Calculated properties

crystal & system & theory & remark & shift in Al 2p3/2 core ionisation energy relative to aluminum attached to 3 Cl in AlCl₃ gas [eV] & initial-state Al 2p3/2 chemical shift referenced to Al bonded to 3 Cl atoms in the free AlCl₃ molecule [eV] & final-state contribution to the Al 2p3/2 core-level shift relative to Al bonded to 3 Cl in gas-phase AlCl₃ [eV] \\
\hline
amorphous SiO₂ with a surface OH density of 4.1 nm⁻² & Al atom (bonded to 4 O of the surface) of the adsorbed product of the step O-H* + (O)2AlCl* → (O)3Al* + HCl (earlier: AlCl3 monomer binds at O-H and loses Cl as HCl, then the grafted group loses Cl as HCl to another O-H), at a coverage of 0.69/nm² & r2SCAN ΔSCF on r2SCAN+rVV10 geometries & not checked against measurements; one small patch, and a learned potential made the glass; the surface is metastable, as it has a lower form; the product may have lower forms & -1.45 & -1.08 & -0.37 \\